{"formula": "4H-CSi", "case": "Ga at the C position, 4H polytype, hexagonal (h) C site, charge -1, no free-carrier scattering, 1e20 defects/cm³, 300 K, relaxation-time approximation", "xc": "r2SCAN + T-matrix and Boltzmann transport", "remark": "this method missed its lab check on dopants that give free carriers; the defect's scattering is probably a little low", "frequency below which phonons carry 50% of the heat [THz]": 2.6, "MFP below which phonons contribute 50% of the lattice thermal conductivity [nm]": 1600}
{"formula": "C", "sg": "Fd-3m", "case": "Y on C's site, neutral, 1 unpaired electron, 1e20 defects/cm³, 300 K, relaxation-time approximation", "xc": "PBEsol (partly with r2SCAN force constants) + T-matrix and Boltzmann transport", "remark": "the same calculation in r2SCAN missed its lab check; leaves out scattering by the defect's spin or reorientation; from a small supercell, whose images affect the defect strongly; rough, as an atom is too loosely held to be harmonic; rough, as its distortion may be an artifact of one k-point", "frequency below which phonons carry 50% of the heat [THz]": 13, "MFP below which phonons contribute 50% of the lattice thermal conductivity [nm]": 94}
{"formula": "wurtzite AlN", "sg": "P63mc", "case": "Ba on Al's site, charge -1, no free-carrier scattering, 1e20 defects/cm³, 300 K, relaxation-time approximation", "xc": "r2SCAN + T-matrix and Boltzmann transport", "remark": "this method missed its lab check on dopants that give free carriers; the defect's scattering is probably a little low", "frequency below which phonons carry 50% of the heat [THz]": 6.6, "MFP below which phonons contribute 50% of the lattice thermal conductivity [nm]": 48}
{"formula": "β-N4Si3", "case": "P at the Si position, charge -1, P relaxed off the site, like an interstitial beside a vacancy, no free-carrier scattering, 1e20 defects/cm³, 300 K, relaxation-time approximation", "xc": "r2SCAN + T-matrix and Boltzmann transport", "remark": "this method missed its lab check on dopants that give free carriers; the defect's scattering is probably a little low; this method makes the pure crystal's conductivity far too high", "frequency below which phonons carry 50% of the heat [THz]": 3.5, "MFP below which phonons contribute 50% of the lattice thermal conductivity [nm]": 390}
{"formula": "cubic AsB", "case": "Si at the B position, charge +1, no free-carrier scattering, 1e20 defects/cm³, 300 K, relaxation-time approximation", "xc": "r2SCAN + T-matrix and Boltzmann transport", "remark": "this method missed its lab check on dopants that give free carriers", "frequency below which phonons carry 50% of the heat [THz]": 4.4, "MFP below which phonons contribute 50% of the lattice thermal conductivity [nm]": 360}
{"formula": "α-Ga2O3", "case": "Na at the Ga position, charge -2, no free-carrier scattering, 1e20 defects/cm³, 300 K, relaxation-time approximation", "xc": "HSE06 (partly with r2SCAN force constants) + T-matrix and Boltzmann transport", "remark": "the same calculation in r2SCAN missed its lab check on dopants that give free carriers; the defect's scattering is probably a little low", "frequency below which phonons carry 50% of the heat [THz]": 2.5, "MFP below which phonons contribute 50% of the lattice thermal conductivity [nm]": 60}
{"formula": "c-BN", "case": "P at the B position, charge +2, no free-carrier scattering, 1e20 defects/cm³, 300 K, relaxation-time approximation", "xc": "r2SCAN + T-matrix and Boltzmann transport", "remark": "this method missed its lab check on dopants that give free carriers; the defect's scattering is probably a little low", "frequency below which phonons carry 50% of the heat [THz]": 7.5, "MFP below which phonons contribute 50% of the lattice thermal conductivity [nm]": 380}
{"formula": "zinc-blende GaAs", "sg": "F-43m", "case": "Al on Ga's site, neutral, 1e20 defects/cm³, 300 K, relaxation-time approximation", "xc": "PBEsol (partly with r2SCAN force constants) + T-matrix and Boltzmann transport", "remark": "the same calculation in r2SCAN missed its lab check", "frequency below which phonons carry 50% of the heat [THz]": 1.5, "MFP below which phonons contribute 50% of the lattice thermal conductivity [nm]": 240}
{"formula": "GaInO4Zn", "sg": "No. 160", "case": "Sb at the In position, ordered model, charge +2, no free-carrier scattering, 1e20 defects/cm³, 300 K, relaxation-time approximation", "xc": "r2SCAN + T-matrix and Boltzmann transport", "remark": "this method missed its lab check on dopants that give free carriers; the defect's scattering is probably a little low; the real, disordered material conducts heat much less well", "frequency below which phonons carry 50% of the heat [THz]": 1.6, "MFP below which phonons contribute 50% of the lattice thermal conductivity [nm]": 220}
{"formula": "cubic InP", "sg": "No. 216", "case": "Pt at the In position, charge -1, no free-carrier scattering, 1e20 defects/cm³, 300 K, relaxation-time approximation", "xc": "HSE06 (partly with r2SCAN force constants) + T-matrix and Boltzmann transport", "remark": "the same calculation in r2SCAN missed its lab check on dopants that give free carriers; the defect's scattering is probably a little low; rough, as its electronic state depends on the k-points; the force constants are rough", "frequency below which phonons carry 50% of the heat [THz]": 0.90, "MFP below which phonons contribute 50% of the lattice thermal conductivity [nm]": 550}
{"formula": "wurtzite GaN", "sg": "P63mc", "case": "As on N's site, charge +1, 1 unpaired electron, no free-carrier scattering, 1e20 defects/cm³, 300 K, relaxation-time approximation", "xc": "PBEsol (partly with r2SCAN force constants) + T-matrix and Boltzmann transport", "remark": "the same calculation in r2SCAN missed its lab check on dopants that give free carriers; the defect's scattering is probably a little low; leaves out scattering by the defect's spin or reorientation; rough, as its electronic state depends on the k-points; sensitive to a small gap between the defect's levels", "frequency below which phonons carry 50% of the heat [THz]": 2.0, "MFP below which phonons contribute 50% of the lattice thermal conductivity [nm]": 650}
{"formula": "α-Al2O3", "sg": "R-3c", "case": "Au on Al's site, charge +2, no free-carrier scattering, 1e20 defects/cm³, 300 K, relaxation-time approximation", "xc": "PBEsol (partly with r2SCAN force constants) + T-matrix and Boltzmann transport", "remark": "the same calculation in r2SCAN missed its lab check on dopants that give free carriers; the defect's scattering is probably a little low; may not be converged in the phonon mesh", "frequency below which phonons carry 50% of the heat [THz]": 4.9, "MFP below which phonons contribute 50% of the lattice thermal conductivity [nm]": 26}
{"formula": "bixbyite In2O3", "case": "Pd at the In position, S6-symmetric In site, charge +1, no free-carrier scattering, 1e20 defects/cm³, 300 K, relaxation-time approximation", "xc": "HSE06 (partly with r2SCAN force constants) + T-matrix and Boltzmann transport", "remark": "the same calculation in r2SCAN missed its lab check on dopants that give free carriers; the defect's scattering is probably a little low", "frequency below which phonons carry 50% of the heat [THz]": 1.5, "MFP below which phonons contribute 50% of the lattice thermal conductivity [nm]": 120}
{"formula": "zinc-blende GeSi", "sg": "F-43m", "case": "Al on Si's site, ordered model, charge -1, no free-carrier scattering, 1e20 defects/cm³, 300 K, relaxation-time approximation", "xc": "PBEsol (partly with r2SCAN force constants) + T-matrix and Boltzmann transport", "remark": "the same calculation in r2SCAN missed its lab check on dopants that give free carriers; the change in the bonds probably reaches beyond the atoms calculated; the real, disordered material conducts heat much less well", "frequency below which phonons carry 50% of the heat [THz]": 1.7, "MFP below which phonons contribute 50% of the lattice thermal conductivity [nm]": 920}